{"compound": "NaVO2(OH)2", "space_group": "Fdd2", "method": "DD-r2SCANH", "excess of the smallest direct bandgap over the fundamental bandgap at the DD-r2SCANH level [eV]": 0.00}